How well do first-principles methods describe Y2LiSi2 (P4/mbm)?

Lattice constant a. Calculations give 7.152 Å with r²SCAN. Experiment gives 7.105 Å.

Lattice constant c. Calculations give 4.205 Å with r²SCAN. Experiment gives 4.144 Å.